DFT results

NpLa$_3$Rb$_4$Se$_8$ [No. 166], recoil-free γ-ray resonance absorption by neptunium-237 | r2SCAN+rVV10 | isomer shift against NpAl2 (Np): 24 mm/s